Simulation summary

HSE06 (relaxed in HSE06) + transition-state theory with r²SCAN prefactors gives hydrogen interstitial in low-density a-InGaZnO4 with a density of 5.24 g cm⁻³ (structure 4, 168 atoms per cell) (remark: a learned potential made the glass; the activation energy is too high, to judge by measurements) a base-10 logarithm of the defect diffusivity in cm²/s at 100 °C, Fermi energy at the conduction band edge, with trapping at charge -1 of -19.1, a base-10 logarithm of the defect diffusivity in cm²/s at 200 °C, Fermi energy at the conduction band edge, with trapping at charge -1 of -15.6, a base-10 logarithm of the defect diffusivity in cm²/s at 300 °C, Fermi energy at the conduction band edge, with trapping at charge -1 of -13.3 and a base-10 logarithm of the defect diffusivity in cm²/s at 400 °C, Fermi energy at the conduction band edge, with trapping at charge -1 of -11.7.

HSE06 + transition-state theory with r²SCAN prefactors gives O-site vacancy in 1:5 In:Ga amorphous oxide (cation atomic ratio) (structure 2, 180 atoms per cell) (remark: a learned potential made the glass; not checked against measurements) a base-10 logarithm of the defect diffusivity in cm²/s at 100 °C, Fermi energy at the conduction band edge, with trapping at charge 0 of -25.3, a base-10 logarithm of the defect diffusivity in cm²/s at 200 °C, Fermi energy at the conduction band edge, with trapping at charge 0 of -20.4, a base-10 logarithm of the defect diffusivity in cm²/s at 300 °C, Fermi energy at the conduction band edge, with trapping at charge 0 of -17.1 and a base-10 logarithm of the defect diffusivity in cm²/s at 400 °C, Fermi energy at the conduction band edge, with trapping at charge 0 of -14.9.

DD-PBE0 + transition-state theory with r²SCAN prefactors gives H_i defect in amorphous In-Ga-Zn oxide, cation ratio In:Ga:Zn = 3:1:1 (structure 3, 168 atoms per cell) (remark: a learned potential made the glass; the activation energy is too high, to judge by measurements; corrected for the glass's own relaxation) a log10 of the defect diffusion coefficient in cm²/s for charge state +1 at 100 °C of -17.6, a log10 of the defect diffusion coefficient in cm²/s for charge state +1 at 200 °C of -14.1, a log10 of the defect diffusion coefficient in cm²/s for charge state +1 at 300 °C of -11.9 and a log10 of the defect diffusion coefficient in cm²/s for charge state +1 at 400 °C of -10.3.

HISS + transition-state theory with r²SCAN prefactors gives H_i defect in amorphous In-Ga-Zn oxide, cation ratio In:Ga:Zn = 2:1:2 (structure 1, 161 atoms per cell) (remark: a learned potential made the glass; the activation energy is too high, to judge by measurements) a log10 of the defect diffusion coefficient in cm²/s for charge state +1 at 100 °C of -16.6, a log10 of the defect diffusion coefficient in cm²/s for charge state +1 at 200 °C of -13.3, a log10 of the defect diffusion coefficient in cm²/s for charge state +1 at 300 °C of -11.2 and a log10 of the defect diffusion coefficient in cm²/s for charge state +1 at 400 °C of -9.7.